Simulation summary

## Ge2MgSe2Te in No. 71
GW (G0W0@r2SCAN) results
computed VBM–CBM gap: 0.42 eV